Simulation summary

Formula	Case	Functional	Remark	Leading-edge position of the O K-edge XAS at σ_abs = 0.25 Mb [eV]	O K-edge XAS centroid (528–548 eV) [eV]	Energy position of peak 1 of 3 in the O K-edge X-ray absorption near-edge structure [eV]	O K-edge NEXAFS peak energy (2nd peak out of 3) [eV]	O K-edge XAS peak energy E_peak (3rd of 3) [eV]
amorphous InGaZnO4 generated with a cooling rate of 3 K/ps	O atom (neighbours Zn at 1.97 Å (which has 4 O), In at 2.08 Å (5 O), In at 2.17 Å (6 O)), defect-free, quenched sample 1, 1 eV broadening, energy scale calibrated to ZnO's measured peak	r2SCAN with a full core hole	such values missed their lab check; a learned potential made the glass	530.99	538.33	534.0	539.0	546.8